First-principles data

Q: What does r²SCAN give for Ba2ZnF6 (space group I4/mmm, #139)?
A: The electron effective mass for density of states calculations is 0.60 m0, the conduction-band effective DOS at 300 K is 1.2e+19 per cm³, the splitting between the lowest and second-lowest conduction bands is 1.28 eV, the hole effective mass m_h* is 4.7 m0, the hole density-of-states effective mass is 11 m0 and the VB effective density of states at 300 K is 9.2e+20 per cm³.

Q: What does r²SCAN give for ScIn2CrS6 (space group R3)?
A: The electron effective mass for density of states calculations is 2.3 m0, the conduction-band effective DOS at 300 K is 8.9e+19 per cm³, the energy separation to the next conduction band of the same spin is 0.08 eV, the hole effective mass m_h* is 2.5 m0, the hole density-of-states effective mass is 4.7 m0 and the VB effective density of states at 300 K is 2.6e+20 per cm³.

Q: What does r²SCAN+rVV10 give for UZr2S6 (space group P-31m, #162)?
A: The electron effective mass for density of states calculations is 8.7 m0, the conduction-band effective DOS at 300 K is 6.5e+20 per cm³, the energy separation to the next conduction band of the same spin is 0.12 eV, the hole effective mass m_h* is 0.97 m0, the hole density-of-states effective mass is 2.1 m0 and the VB effective density of states at 300 K is 7.7e+19 per cm³.

Task: estimate the r²SCAN+rVV10 result for C12H10O2 (space group P21/c, #14).
Answer: electron effective mass for density of states calculations 4.2 m0, conduction-band effective DOS at 300 K 2.1e+20 per cm³, splitting between the lowest and second-lowest conduction bands 0.02 eV, hole effective mass m_h* 5.6 m0, hole density-of-states effective mass 5.7 m0 and VB effective density of states at 300 K 3.5e+20 per cm³

Task: estimate the r²SCAN+U result for Li3Cr2(PO4)2F2 (space group P-1, #2).
Answer: electron effective mass for density of states calculations 5.9 m0, conduction-band effective DOS at 300 K 3.6e+20 per cm³, energy separation to the next conduction band of the same spin 0.11 eV, ΔE from CBM to opposite-spin CBM 0.78 eV, hole effective mass m_h* 9.5 m0 and hole density-of-states effective mass 7.2 m0

Q: What does r²SCAN give for TlRu(SO4)2 (space group R-3)?
A: The electron effective mass for density of states calculations is 18 m0, the conduction-band effective DOS at 300 K is 1.9e+21 per cm³, the energy separation to the next conduction band of the same spin is 1.41 eV, the hole effective mass m_h* is 15 m0, the hole density-of-states effective mass is 11 m0 and the VB effective density of states at 300 K is 9.5e+20 per cm³.

Task: estimate the r²SCAN+rVV10 result for GaPTeS3 (space group P1, #1).
Answer: electron effective mass for density of states calculations 0.80 m0, conduction-band effective DOS at 300 K 1.8e+19 per cm³, splitting between the lowest and second-lowest conduction bands 0.91 eV, hole effective mass m_h* 0.83 m0, hole density-of-states effective mass 0.88 m0 and VB effective density of states at 300 K 2.1e+19 per cm³

Q: What does r²SCAN+rVV10 give for Pb3(AsO4)Br3 (space group R3m, #160)?
A: The electron effective mass for density of states calculations is 4.0 m0, the conduction-band effective DOS at 300 K is 2e+20 per cm³, the splitting between the lowest and second-lowest conduction bands is 0.00 eV, the hole effective mass m_h* is 3.3 m0, the hole density-of-states effective mass is 7.3 m0 and the VB effective density of states at 300 K is 5e+20 per cm³.

Task: estimate the r²SCAN+rVV10 result for C10H11NO3S (space group P-1, #2).
Answer: electron effective mass for density of states calculations 21 m0, conduction-band effective DOS at 300 K 2.3e+21 per cm³, splitting between the lowest and second-lowest conduction bands 0.06 eV, hole effective mass m_h* 6.1 m0, hole density-of-states effective mass 7.1 m0 and VB effective density of states at 300 K 4.7e+20 per cm³

Q: What does r²SCAN give for CaSe2O5 (space group Pbcn, #60)?
A: The electron effective mass for density of states calculations is 1.4 m0, the conduction-band effective DOS at 300 K is 4e+19 per cm³, the splitting between the lowest and second-lowest conduction bands is 0.24 eV, the hole effective mass m_h* is 3.7 m0, the hole density-of-states effective mass is 4.8 m0 and the VB effective density of states at 300 K is 2.7e+20 per cm³.

Task: estimate the r²SCAN+rVV10 result for BaSe2 (space group Cm, #8).
Answer: electron effective mass for density of states calculations 0.65 m0, conduction-band effective DOS at 300 K 1.3e+19 per cm³, splitting between the lowest and second-lowest conduction bands 0.51 eV, hole effective mass m_h* 1.2 m0, hole density-of-states effective mass 1.8 m0 and VB effective density of states at 300 K 6.3e+19 per cm³

Task: estimate the r²SCAN+rVV10 result for ordered MgTe0.8S0.2 (space group P3m1, #156).
Answer: electron effective mass for density of states calculations 0.44 m0, conduction-band effective DOS at 300 K 7.4e+18 per cm³, splitting between the lowest and second-lowest conduction bands 0.63 eV, hole effective mass m_h* 1.4 m0, hole density-of-states effective mass 1.7 m0 and VB effective density of states at 300 K 5.6e+19 per cm³